Calculated properties

Q: What does G0W0@r2SCAN + r2SCAN relaxation energies give for vanadium incorporated on the Ta sublattice in ferroelectric LiTaO3 (remark: less sure for a partly filled d or f shell; the carriers may be the host's own; a charge may not be stable; the host's gap is unsure; not converged with the cell's size; not checked against measurements)?
A: The charge-state transition level (4+/3+) referenced to the VBM is 0.78 eV and the charge-state transition level (3+/2+) referenced to the VBM is 0.85 eV.

Task: estimate the r2SCAN meta-GGA result for the Mo_Al defect in 2H-AlN (net magnetization 3 μB (q = 0), 4 μB (q = -1), metastable geometry for q = 0) (remark: this method missed its lab check).
Answer: charge-state transition level (0/−) referenced to the VBM 3.80 eV and charge-state transition level (0/−) under the CBM 1.11 eV

Task: estimate the HSE06 hybrid DFT result for Ba on Zr's site in monoclinic ZrO2 (P21/c) (remark: the host's gap may be too narrow).
Answer: charge-state transition level (2+/0) referenced to the VBM 1.16 eV and charge-state transition level (2+/0) under the CBM 4.13 eV

Q: What does r2SCAN meta-GGA give for the Cd_Ga–Fe_Ga pair in wurtzite GaN (P63mc, hexagonal) (most favourable atomic arrangement for each defect charge) (remark: the spin is unsure; its two charges lie on unlike sites or axes; not checked against measurements)?
A: The charge-state transition level (+/0) referenced to the VBM is 0.07 eV, the pressure coefficient of the (+1/0) charge transition level with respect to the valence band edge is 2 meV/GPa and the d[EC − ε(+1/0)]/dP is 34 meV/GPa.

Q: What does r2SCAN+rVV10 + spin-orbit coupling give for the Ni-adatom defect on free-standing monolayer SnS in the puckered phase (remark: the same atoms are lower as another defect; an unsure charge correction; such values missed their lab check)?
A: The charge-state transition level (2+/+) referenced to the VBM is -0.05 eV, the charge-state transition level (2+/+) under the CBM is 1.84 eV and the charge-state transition energy E(+2/+1) on the absolute vacuum scale is -5.02 eV.

Q: What does r2SCAN meta-GGA give for the Be_Ga–Fe_Ga pair in monoclinic Ga2O3 (most favourable atomic arrangement for each defect charge) (remark: not checked against measurements)?
A: The charge-state transition level (+/0) referenced to the VBM is 0.71 eV, the pressure coefficient of the (+1/0) charge transition level with respect to the valence band edge is 15 meV/GPa and the d[EC − ε(+1/0)]/dP is 30 meV/GPa.

Task: estimate the DD-RSH-CAM result for Ag on Zr's site in HfZrO4 (P21) (an ordered alloy) (remark: less sure for a partly filled d or f shell).
Answer: charge-state transition level (+/−) referenced to the VBM 1.94 eV, charge-state transition level (+/−) under the CBM 4.78 eV, charge-state transition level (−/2−) referenced to the VBM 2.07 eV, charge-state transition level (−/2−) under the CBM 4.65 eV, charge-state transition level (2−/3−) referenced to the VBM 3.26 eV and charge-state transition level (2−/3−) under the CBM 3.46 eV

Task: estimate the DD-r2SCAN result for Al on Si's site next to C on N's site in β-Si3N4 (P63/m) (in its lowest form at each charge) (remark: not checked against measurements).
Answer: charge-state transition level (+/0) referenced to the VBM 0.78 eV, pressure coefficient of the (+1/0) charge transition level with respect to the valence band edge -3 meV/GPa and d[EC − ε(+1/0)]/dP 17 meV/GPa

Q: What does HSE06 hybrid DFT give for the Ge_Cd defect in cubic CdTe (most favourable atomic arrangement for each defect charge) (remark: not checked against measurements)?
A: The charge-state transition level (2+/+) referenced to the VBM is 0.52 eV, the pressure coefficient of the (+2/+1) charge transition level with respect to the valence band edge is -13 meV/GPa and the d[EC − ε(+2/+1)]/dP is 99 meV/GPa.

Q: What does DD-r2SCAN give for the Nb_Hf–Si_Hf pair in monoclinic HfO2 (P21/c, monoclinic) (most favourable atomic arrangement for each defect charge) (remark: not checked against measurements)?
A: The charge-state transition level (+/0) referenced to the VBM is 4.47 eV, the pressure coefficient of the (+1/0) charge transition level with respect to the valence band edge is 31 meV/GPa and the d[EC − ε(+1/0)]/dP is -24 meV/GPa.

Task: estimate the HSE06 hybrid DFT result for the B_Si defect in orthorhombic Si2CN4 (Aea2, orthorhombic) (remark: the host's gap may be too narrow; not checked against measurements).
Answer: charge-state transition level (0/−) referenced to the VBM 1.11 eV

Task: estimate the HSE06 hybrid DFT result for the in-layer Pt interstitial defect in free-standing ML 2H-MoTe2 (remark: such values missed their lab check).
Answer: charge-state transition level (2+/+) referenced to the VBM -0.24 eV, charge-state transition level (2+/+) under the CBM 1.81 eV, charge-state transition energy E(+2/+1) on the absolute vacuum scale -5.46 eV, charge-state transition level (+/0) referenced to the VBM 0.33 eV, charge-state transition level (+/0) under the CBM 1.24 eV and charge-state transition energy E(+1/0) on the absolute vacuum scale -4.88 eV

Task: estimate the DD-r2SCAN result for Pt on Si's site next to interstitial Na in diamond cubic Si (Fd-3m) (in its lowest form at each charge) (remark: the spin is unsure).
Answer: charge-state transition level (0/−) referenced to the VBM 0.90 eV, pressure coefficient of the (0/-1) charge transition level with respect to the valence band edge -3 meV/GPa and d[EC − ε(0/-1)]/dP -14 meV/GPa

Q: What does r2SCAN with HSE06 band edges + a polaron self-interaction correction give for the Ba_Zn defect in cubic MgZn3Se4 (P-43m, cubic) (ordered phase of the alloy) (remark: may be too deep; the host's gap may be too narrow)?
A: The charge-state transition level (+/0) referenced to the VBM is 0.25 eV and the charge-state transition level (+/0) under the CBM is 2.39 eV.

Task: estimate the HSE06 on r2SCAN geometries result for an additional yttrium atom in the amorphous Si2N2O matrix (average of the lowest-energy sites of the cells) (remark: not checked against measurements; a learned potential made the glass; the guest binds to a flaw of the glass in some cells; a charge between them is left out, as it didn't stay on the guest).
Answer: charge-state transition level (3+/+) referenced to the VBM 1.14 eV

Task: estimate the HSE06 hybrid DFT result for the F_O–V_O pair in zircon-type ZrSiO4 (most favourable atomic arrangement for each defect charge) (remark: its two charges lie on unlike sites or axes; not checked against measurements).
Answer: charge-state transition level (+/−) referenced to the VBM 5.46 eV, pressure coefficient of the (+1/-1) charge transition level with respect to the valence band edge 9 meV/GPa and d[EC − ε(+1/-1)]/dP 19 meV/GPa

Task: estimate the r2SCAN meta-GGA result for an additional ruthenium atom in the amorphous Y2O3 matrix (average of the lowest-energy sites of the cells) (remark: not checked against measurements; a learned potential made the glass).
Answer: charge-state transition level (4+/3+) referenced to the VBM 0.84 eV, charge-state transition level (3+/2+) referenced to the VBM 1.50 eV and charge-state transition level (2+/0) referenced to the VBM 2.57 eV

Q: What does HSE06 hybrid DFT give for the Tc_Al defect in alpha-Al2O3 (net magnetization 3 μB (q = +1), 2 μB (q = 0))?
A: The charge-state transition level (+/0) referenced to the VBM is 3.96 eV and the charge-state transition level (+/0) under the CBM is 4.15 eV.

Task: estimate the DD-PBE0 result for interstitial O in amorphous Ga-Zn oxide (Ga:Zn = 1:5) (at a site where it rests at charge 0 as a peroxide ion, with O bonded to Zn at 1.93 Å, Zn at 2.08 Å, and O bonded to Zn at 1.94 Å, Zn at 1.98 Å) (remark: a learned potential made the glass; not checked against measurements, and a related check on crystals missed; a single hole may be bound too weakly; one site in one model; includes a lasting rearrangement of the glass; a lower form of another sort isn't counted).
Answer: charge-state transition level (−/2−) referenced to the VBM 1.07 eV

Q: What does r2SCAN+rVV10 with HSE06 band edges give for the Sn_Cd defect in cubic Mg3CdTe4 (P-43m, cubic) (ordered phase of the alloy) (remark: spin-orbit coupling matters here, and is left out; the host's gap may be too narrow)?
A: The charge-state transition level (2+/+) referenced to the VBM is 0.78 eV, the charge-state transition level (2+/+) under the CBM is 1.98 eV, the charge-state transition level (+/0) referenced to the VBM is 1.29 eV and the charge-state transition level (+/0) under the CBM is 1.46 eV.

Task: estimate the HSE06 hybrid DFT result for the Si_i defect in cubic InAl3As4 (P-43m, cubic) (ordered phase of the alloy) (remark: a lower state may be missing; the guest may have taken a host atom's site; this method missed its lab check).
Answer: charge-state transition level (4+/2+) referenced to the VBM 0.32 eV and charge-state transition level (4+/2+) under the CBM 1.83 eV

Q: What does HSE06 hybrid DFT give for Ba on Ga's site in zinc-blende GaP (F-43m) (remark: not checked against measurements)?
A: The charge-state transition level (0/−) referenced to the VBM is 1.04 eV and the charge-state transition level (0/−) under the CBM is 1.22 eV.

Task: estimate the r2SCAN+rVV10 result for the F-adatom defect on free-standing monolayer SnSe in the puckered phase (remark: such values missed their lab check).
Answer: charge-state transition level (+/−) referenced to the VBM 0.33 eV, charge-state transition level (+/−) under the CBM 1.06 eV and charge-state transition energy E(+1/-1) on the absolute vacuum scale -4.32 eV

Q: What does HISS give for the W_In–O_i pair in monoclinic InGaZnO4 (P2/m, monoclinic) (cation-ordered structure, In site coordinated by 6 O, average distance 2.19 Å, total magnetic moment 0 μB for q = +3 and 1 μB for q = +2, metastable configuration for q = +2) (remark: one charge is never the lowest (negative U); this method missed its lab check)?
A: The charge-state transition level (3+/2+) referenced to the VBM is 2.52 eV and the charge-state transition level (3+/2+) under the CBM is 1.52 eV.

Task: estimate the HSE06 hybrid DFT result for the Ir_Sc defect in C-type Sc2O3 (site 8a, first coordination shell 6 × O, average site–O distance 2.12 Å) (remark: spin-orbit coupling matters here, and is left out; less sure for a partly filled d or f shell; the host's gap may be too narrow).
Answer: charge-state transition level (3+/2+) referenced to the VBM 0.70 eV, charge-state transition level (3+/2+) under the CBM 5.01 eV, charge-state transition level (2+/+) referenced to the VBM 1.54 eV, charge-state transition level (2+/+) under the CBM 4.18 eV, charge-state transition level (+/0) referenced to the VBM 2.42 eV and charge-state transition level (+/0) under the CBM 3.29 eV

Q: What does HSE06 hybrid DFT give for the N_O–Si_Al pair in rhombohedral LaAlO3 (most favourable atomic arrangement for each defect charge) (remark: not checked against measurements)?
A: The charge-state transition level (+/0) referenced to the VBM is 1.71 eV.

Q: What does G0W0@r2SCAN + r2SCAN relaxation energies give for interstitial Pd in MgAl2O4 spinel (Fd-3m) (remark: a lower state may be missing; less sure for a partly filled d or f shell; the host's gap may be too narrow; not converged with the cell's size; not checked against measurements)?
A: The charge-state transition level (+/0) referenced to the VBM is 4.72 eV and the charge-state transition level (0/2−) referenced to the VBM is 7.41 eV.

Q: What does r2SCAN with HSE06 band edges give for vanadium incorporated on the Al sublattice in monoclinic YAl3N4 (Cm, monoclinic) (ordered alloy, Wyckoff position 2a, coordinated by 4 N at an average distance of 1.95 Å) (remark: less sure for a partly filled d or f shell; a charge may not be stable; the host's gap may be too narrow; this method missed its lab check)?
A: The charge-state transition level (0/−) referenced to the VBM is 3.61 eV and the charge-state transition level (0/−) under the CBM is 0.10 eV.

Task: estimate the HSE06 hybrid DFT result for the Ti_Y defect in C-type Y2O3 (Y site with O coordination number 6 and average bond distance 2.28 Å, supercell moment 1 μB for charge 0, 2 μB for charge -1).
Answer: charge-state transition level (0/−) referenced to the VBM 5.24 eV and charge-state transition level (0/−) under the CBM 0.42 eV

Task: estimate the r2SCAN with HSE06 band edges + a polaron self-interaction correction result for the As_i defect in zinc-blende ZnS (remark: a lower state may be missing; may be too deep; a charge may not be stable; the host's gap may be too narrow).
Answer: charge-state transition level (0/−) referenced to the VBM 2.21 eV and charge-state transition level (0/−) under the CBM 1.17 eV

Task: estimate the HISS result for the Pt_Si defect in 3C-SiC (F-43m, cubic) (net magnetization 2 μB (q = 0), 3 μB (q = -1)) (remark: the spin is unsure; this method missed its lab check).
Answer: charge-state transition level (0/−) referenced to the VBM 1.96 eV and charge-state transition level (0/−) under the CBM 0.79 eV

Q: What does DD-r2SCAN give for the Cd_Ti defect in tetragonal SrTiO3 (I4/mcm, tetragonal) (net magnetization 1 μB (q = -1), 0 μB (q = -2)) (remark: one charge is never the lowest (negative U); depends on the cell's size; the host itself traps this carrier about as well; may include a distortion of the host itself)?
A: The charge-state transition level (−/2−) referenced to the VBM is 0.66 eV and the charge-state transition level (−/2−) under the CBM is 3.09 eV.